DFT results

Pd5AgSe (P4/mmm, #123) / r²SCAN+rVV10 / volume: 16.1 Å³ per atom
TiRuTe (F-43m, #216) / DD-r²SCANH / calculated smallest direct gap: 1.876 eV
ScInAlN3 (P3m1) / HSE06+BSE / refractive index at 589 nm with excitons: 2.842
MgZn3Hg2S5Se (Cm, #8) / GGA-PBEsol / longitudinal speed of sound in a polycrystal: 4.188 km/s / transverse speed of sound in a polycrystal: 2.028 km/s / elastic Debye temperature: 241.8 K
ordered Mg0.25Zn0.75Te (P3m1, #156) / r²SCAN / lowest optical phonon at the zone centre (negative if imaginary): 31.72 cm⁻¹
NaSrSCl (R3m, #160) / HSE / mean electron effective mass: 0.36 electron masses
SrCdIn (C2/m, #12) / r²SCAN / density: 5.950 g/cm³ / mean distance to the nearest neighbour: 3.097 Å / lattice constant a: 11.80 Å / lattice constant b: 5.028 Å / lattice constant c: 8.064 Å / β of the conventional cell: 132.7 °
BaCaBeSb2 (Cmc21, #36), external pressure of 1.5 GPa / HSE / calculated smallest direct gap: 0.752 eV